short-circuited Pt(001)/PbTiO$_3$(001)/Pt(001) capacitor with a tetragonal P4mm film, 17 cation planes thick, ending in PbO, fcc Pt strained to fit the film, abrupt single-domain model, with La in place of all the outermost cations at its top interface by LDA on r2SCAN+rVV10 geometries (remark: not checked against measurements) => energy difference between polarization states (up minus down) 0.43 J m⁻²
a shorted capacitor of tetragonal (P4mm) BaTiO3 (001) between RuO2-ended SrRuO3(001) electrodes, 17 cation planes thick, ending in BaO, cubic perovskite SrRuO3 strained to fit the film, abrupt single-domain model, with Pb in place of all the outermost cations at its top interface by PBEsol on r2SCAN+rVV10 geometries (remark: not checked against measurements) => energy difference between polarization states (up minus down) 0.03 J m⁻²
short-circuited TiN(111)/Hf$_{0.5}$Zr$_{0.5}$O$_2$(001)/TiN(111) capacitor with a polar Pca2_1 film and Ti-terminated electrodes, 8 cation planes thick, ordered alloy, rock-salt TiN strained to fit the film, abrupt single-domain model, polarization counted from cubic fluorite, with Ti in place of all the outermost cations at its top interface by LDA on r2SCAN+rVV10 geometries (remark: not checked against measurements) => energy difference between polarization states (up minus down) -0.21 J m⁻²
wurtzite Al$_{0.67}$Sc$_{0.33}$N(0001) capacitor with short-circuited Al(111) electrodes, 8 cation planes thick, ordered alloy with zigzag chains of the rarer cation, fcc Al strained to fit the film, abrupt single-domain model, with 2/3 N added for each outermost cation at its top interface by PBEsol with a finer k-mesh on r2SCAN+rVV10 geometries (remark: not checked against measurements; an electrode reconstructed) => energy difference between polarization states (up minus down) -0.18 J m⁻²